Within DFT-r2SCAN, InF2 in C2/c, monoclinic is found to have a per-axis rms displacement of In atoms from equilibrium at 298 K of 0.127 Å and a per-axis rms displacement of F atoms from equilibrium at 298 K of 0.144 Å.
monoclinic GaAlO3 in C2/m, monoclinic was studied in DFT-r2SCAN, where its hole effective mass in the Fröhlich model equals 4.0 m_e and its Fröhlich-model mass m* of conduction electrons equals 0.35 m_e.
MgCoCr4O8 in I-4m2, tetragonal (at T = 600 K) was studied in r2SCAN+U, where its 50% quantile of the κL-weighted phonon frequency distribution equals 85 1/cm and its 90% quantile of the κL-weighted phonon frequency distribution equals 176 1/cm.
sillenite Bi25FeO40 in P23, cubic was studied in r2SCAN+U and HSE06, where its frequency of the strongest IR mode equals 219 1/cm, its infrared intensity IIR of the strongest IR-active phonon equals 12814 km/mol, its total integrated IR intensity equals 68794 km/mol and its highest polar LO phonon frequency equals 633 1/cm.